DFT results

rhombohedral Cu5 Sn1 (space group R32) by LDA → volume 12.5 Å³ per atom